DFT (LDA) gives a Cs-on-Ba substitution in BaCrO4 (I4_1/amd) (1 out of 6) (remark: doubtful) a calculated largest energy gap near the Fermi level of 2.393 eV. In the lab, undoped BaCrO4 (Pnma) shows a band gap of 2.6 eV.
MEAM (force field) predicts that MnFe2Ni (R-3m) has a bulk modulus B of 166 GPa.
DFT-HSE06 gives a neutral In-on-Ga antisite (next to 3 As and 1 P) in ordered In0.6Ga0.4P0.4As0.6 (Cm) (supercell size: 30 atoms, reference: pure elements) a ΔE_f of 0.27 eV.
MACE-MPA-0 (machine-learned potential) gives HfZr2SeSTe4 (Cm) (remark: doubtful: it includes the strain energy of another functional's geometry) a heat of formation of -1.06 eV atom⁻¹.
PET-OMat-S (machine-learned potential) gives a neutral C self-interstitial in Zr8Ga4CN3 (P-3m1) (supercell size: 48 atoms, reference: pure elements) a ΔE_f of 1.20 eV.
optB88-vdW predicts that the (010) surface of Cd3ZnS3Se (Cm) (10.2 Å film) has an E_vac − E_CBM of 4.45 eV.
HISS+SOC predicts that KBa2BiO5 (Immm) (remark: doubtful) has a hole effective mass (harmonic mean over directions) of 1.507 mₑ.
PBEsol+DMFT predicts that a Cr-on-vanadium substitution in VNi3Se4 (P-43m) (1 out of 4) has a long-time d-shell moment in the paramagnet (maximum over sites) of 0.353 μ_B and a largest instantaneous d-shell magnetic moment of 2.071 μ_B.
r2SCAN+D3(BJ) gives a neutral S self-interstitial in KCu4S3 (P4/mmm) (32-atom simulation cell) a density of states N(E) averaged over approximately E_F ± 0.4 eV of 0.430 states/eV per atom.
DFT-r2SCAN gives an Al-on-W substitution in tetragonal WO3 (P4/ncc) (1 out of 8) (remark: doubtful) a substitutional energy of 4.87 eV.
WC predicts that a (110) surface slab of ordered PdIn0.5Al0.5 (~9 Å thick) has a calculated band gap of 0.00 eV.
DFT-HSE06 predicts that Ga2SiSe (I-42d) has a heat of formation of -0.31 eV atom⁻¹.
DFT-PBEsol gives Zr substituting for Sn in NiAs-type IrSn (P63/mmc) (12.5% Zr) a density of states N(E) averaged over approximately E_F ± 0.4 eV of 0.492 states/eV per atom.
r2SCAN+D3(BJ) predicts that a neutral Te-on-Se antisite (site 3 of 8) in ordered Hf0.8Zr0.2Se1.6Te0.4 (P3m1) (supercell size: 45 atoms, reference: pure elements) has a ΔE_f of 0.85 eV.
mTASK predicts that a neutral Nb-on-Mo antisite (site 1 of 6) in NbMo11Al4 (Amm2) (32-atom simulation cell) has a density of states N(E) averaged over approximately E_F ± 0.4 eV of 0.347 states/eV per atom.
DFT-HSE06 predicts that Sr2HfPbO6 (010) (P2_1/c) (8.8-Å-thick slab) has a calculated band gap of 3.11 eV.
PET-OMAD-S (machine-learned potential) predicts that Zn2C2P3N (Cc) has a shear modulus (VRH average) of 13.37 GPa, a Young's modulus E in the Hill approximation of 34.98 GPa, an ω_max(Γ) of the simulation cell of 1854 cm⁻¹, an energy of mixing ΔE_mix (reference states: ZnCN2 and ZnCP2, both in space group I-42d) of 16.35 meV atom⁻¹, a ν_VRH of 0.308 and a longitudinal sound velocity v_l (polycrystalline) of 4.212 km/s.
MACE-MPA-0 (machine-learned potential) predicts that Ir3RhCo4Al8 (P4/mmm) has a shear modulus (VRH average) of 109.6 GPa, a Young's modulus E in the Hill approximation of 280.3 GPa, an elastic stiffness coefficient c11 of 323.0 GPa, an elastic stiffness coefficient c12 of 154.5 GPa, an elastic stiffness coefficient c13 of 157.0 GPa and an elastic stiffness coefficient c33 of 319.0 GPa.
DFT-PBEsol predicts that Ba2Zn4In3Sn (C222) has a density of states N(E) averaged over approximately E_F ± 0.4 eV of 0.410 states/eV per atom.
DFT-r2SCAN predicts that a Cu-on-Co substitution in tetragonal Ba2CoSi2O7 (1 out of 4) has a unit-cell edge length a of 8.253 angstrom, a cell length c of 5.379 angstrom, an average of the 4 shortest interatomic distances from the doping site of 1.952 angstrom and a change in average atomic volume of -0.015 %.
HSE12s gives a W-on-Nb substitution in Mg4ZrNb3N8 (R-3m) (1 out of 6) a density of states N(E) averaged over approximately E_F ± 0.4 eV of 0.224 states/eV per atom.
HSEsol gives ordered Ga0.2Al0.8P0.2As0.8 (100) (Imm2) (8.0-Å-thick slab) a calculated lowest direct bandgap of 1.881 eV.
DFT-HSE06 gives Ti2V4Co5Ir (Imm2) (remark: doubtful: it includes the strain energy of another functional's geometry) an energy of mixing ΔE_mix (reference states: Ti6Co5Ir and V6Co5Ir, both in space group Immm) of -7.508 meV atom⁻¹.
r2SCAN+SOC gives a neutral vacant Ir site in Zr4IrPt (P4/mcc) (supercell size: 24 atoms, reference: pure elements) (remark: doubtful: it includes the strain energy of another functional's geometry) a ΔE_f of 3.57 eV.